Calculated properties

Within vdW-DF2, KRbH2F4 [No. 97] (remark: doubtful) is found to have a harmonic mean of the directional hole effective masses of 5.138 mₑ.
Within rVV10, MgZnAsI [R-3m] is found to have a harmonic mean of the directional hole effective masses of 0.207 mₑ, a GH of 15.21 GPa, a Hill-averaged Young's modulus of 39.48 GPa, an elastic constant C11 of 76.95 GPa and an elastic constant C12 of 30.30 GPa.
Ba4SnSiSe8 [No. 6] was studied in optB86b-vdW (remark: doubtful), where its harmonic mean of the directional hole effective masses equals 0.433 mₑ.
Ag2CdHfSe2Te2 [No. 42] was studied in r²SCAN+rVV10, where its harmonic mean of the directional hole effective masses equals 0.632 mₑ.
Within LDA, Ga2S2Te [Cc] is found to have a harmonic mean of the directional hole effective masses of 0.495 mₑ, a GH of 19.95 GPa, a Hill-averaged Young's modulus of 49.97 GPa, a Poisson's ratio (Voigt–Reuss–Hill average) of 0.252 and an aggregate compressional wave velocity VP of 3.646 km s⁻¹.
Within r²SCAN, Gd2Si2O7 (gadolinium pyrosilicate) [No. 12] (remark: doubtful) is found to have a harmonic mean of the directional hole effective masses of 2.325 mₑ.
K2TlCl3 [Immm] was studied in r²SCAN (remark: doubtful), where its harmonic mean of the directional hole effective masses equals 1.011 mₑ.
MgSc2Te4 [R-3m] was studied in rVV10, where its harmonic mean of the directional hole effective masses equals 0.583 mₑ, its GH equals 20.11 GPa, its Hill-averaged Young's modulus equals 50.44 GPa, its elastic constant C11 equals 75.23 GPa and its elastic constant C12 equals 20.67 GPa.
K2GaAlO4 [P2/m] was studied in GGA-PBEsol (remark: doubtful), where its harmonic mean of the directional hole effective masses equals 1.395 mₑ.
Within LDA+U, Cu2CoIrS4 [Pm] (remark: doubtful) is found to have a harmonic mean of the directional hole effective masses of 1.160 mₑ.
Ba3As3P3N8O6 [P1] was studied in LDA, where its harmonic mean of the directional hole effective masses equals 1.725 mₑ.
Ga3AlSeS5 [No. 8] was studied in r²SCAN, where its harmonic mean of the directional hole effective masses equals 0.901 mₑ.